Simulation summary

| compound | case | method | remark | shortest nonbonded distance from adsorbate O to surface O [Å] | largest change in O-O bond length on adsorption [Å] |
|---|---|---|---|---|---|
| O₂ adsorbed on amorphous SiO₂ with 2.1 OSiMe3 and 2.1 OH per nm² | not dissociated, surface concentration 0.69E14 cm-2 | r2SCAN+rVV10 | one small patch, and a learned potential made the glass; the surface is metastable, as it has a lower form; at best metastable, as a reacted form is lower in r2SCAN+rVV10 | 3.13 | 0.001 |